{"formula": "IrNi5", "sg": "Cmmm", "case": "-2.25% biaxial strain in the (010) plane", "xc": "SevenNet-l3i5 (machine-learned potential)", "minimum optical phonon frequency ω_min at the Γ point (imaginary modes negative) [1/cm]": 130.3}
{"formula": "Ti2PtAl3", "sg": "R-3m", "xc": "EAM (force field)", "remark": "doubtful: it relaxed to a cell whose proportions differ from the given one's by over 8%", "minimum optical phonon frequency ω_min at the Γ point (imaginary modes negative) [1/cm]": -63.24}
{"formula": "rock-salt NbC", "sg": "Fm-3m", "case": "+2.25% [111] uniaxial strain", "xc": "GGA-PBEsol", "minimum optical phonon frequency ω_min at the Γ point (imaginary modes negative) [1/cm]": 527.8}
{"formula": "SC16 GaAs", "sg": "Pa-3", "xc": "GGA-PBEsol", "minimum optical phonon frequency ω_min at the Γ point (imaginary modes negative) [1/cm]": 60.70}